DFT results

Q: What does r2SCAN+rVV10 give for one H2 molecule in amorphous GeO₂ network (at one cell's bottleneck, in a ring of 9 Ge and 9 O atoms, centred 2 Å from the nearest atom of the undisturbed glass, closest contact H to O 2.09 Å, at the transition state) (remark: a learned potential made the glass)?
A: The total Bader charge of the molecule is 0.01 e, the internuclear distance of the molecule's bond is 0.746 Å, the largest shift in position of a host atom is 0.43 Å and the strain energy stored in the glass is 0.24 eV.

Q: What does r2SCAN+rVV10 give for one Cl2 molecule in SiO₂ (amorphous, ordinary density, from bond switching) (at one cell's bottleneck, in a ring of 8 Si and 8 O atoms, centred 2.34 Å from the nearest atom of the undisturbed glass, closest contact Cl to O 2.75 Å, at the transition state) (remark: the glass is a bond-switching model)?
A: The total Bader charge of the molecule is 0.01 e, the internuclear distance of the molecule's bond is 1.973 Å, the largest shift in position of a host atom is 0.42 Å and the strain energy stored in the glass is 0.38 eV.